First-principles data

Cl-covered Si(001)-2×1, strained by −1.5% in its plane, reaction H(g) + Cl* → HCl(g) (abstraction by a radical) at a surface Si atom, 2.29 nm² cell
functional: transition-state theory on RPBE//r²SCAN+rVV10
remark: r2SCAN+rVV10 missed its lab check on barriers
log10 of the rate of crossing the barrier in s⁻¹ (from the gas at 1 Torr, per free site, 400 °C): 3.9
log10 of the rate of crossing the barrier in s⁻¹ (from the gas at 1 Torr, per free site, 600 °C): 4.4
log10 of the rate of crossing the barrier in s⁻¹ (from the gas at 1 Torr, per free site, 800 °C): 4.7
log10 of the rate of crossing the barrier in s⁻¹ (from the gas at 1 Torr, per free site, 1000 °C): 4.9

(2×1)-reconstructed Si0.5Ge0.5(100) surface with each dimer atom capped by a single hydrogen atom, reaction Si-H* + TiCl4 → Si-TiCl3* + HCl (ligand exchange on a hydrogen-ended surface), 1.22 nm² cell
functional: transition-state theory on RPBE//r²SCAN+rVV10
remark: not checked against measurements; one random arrangement of the alloy
log10 of the rate of crossing the barrier in s⁻¹ (from the gas at 1 Torr, per free site, 100 °C): -27.4
log10 of the rate of crossing the barrier in s⁻¹ (from the gas at 1 Torr, per free site, 200 °C): -21.2
log10 of the rate of crossing the barrier in s⁻¹ (from the gas at 1 Torr, per free site, 300 °C): -17.1
log10 of the rate of crossing the barrier in s⁻¹ (from the gas at 1 Torr, per free site, 400 °C): -14.2

α-cristobalite SiO2(101) with 4.9 single silanols per nm², etch step (*O)3SiF + HCOOH(g) → (*O)2SiF(OCHO) + *OH (HCOOH breaking the Si-O back bond), 1.63 nm² cell
functional: transition-state theory on HSE06-D3(BJ)//r²SCAN+rVV10 with a ωB97M-V cluster correction
remark: r2SCAN+rVV10 missed its lab check on barriers
log10 of the rate of crossing the barrier in s⁻¹ (from the gas at 1 Torr, per free site, 25 °C): -11.7
log10 of the rate of crossing the barrier in s⁻¹ (from the gas at 1 Torr, per free site, 250 °C): -6.1
log10 of the rate of crossing the barrier in s⁻¹ (from the gas at 1 Torr, per free site, 600 °C): -3.0
log10 of the rate constant of crossing the barrier in s⁻¹ (from the adsorbed state, 25 °C): -10.8
log10 of the rate constant of crossing the barrier in s⁻¹ (from the adsorbed state, 250 °C): -0.8
log10 of the rate constant of crossing the barrier in s⁻¹ (from the adsorbed state, 600 °C): 4.5

H-terminated Ge(110) (one H per surface Ge atom), etch step (*Ge)(*GeH)2GeH + NH3(g) → (*Ge)(*GeH)GeH(NH2) + *GeH2 (NH3 breaking the Ge-Ge chain bond), 1.36 nm² cell
functional: transition-state theory on rev-vdW-DF2//r²SCAN+rVV10
remark: r2SCAN+rVV10 missed its lab check on barriers
log10 of the rate of crossing the barrier in s⁻¹ (from the gas at 1 Torr, per free site, 25 °C): -25.1
log10 of the rate of crossing the barrier in s⁻¹ (from the gas at 1 Torr, per free site, 250 °C): -13.3
log10 of the rate of crossing the barrier in s⁻¹ (from the gas at 1 Torr, per free site, 600 °C): -6.9
log10 of the rate constant of crossing the barrier in s⁻¹ (from the adsorbed state, 25 °C): -18.6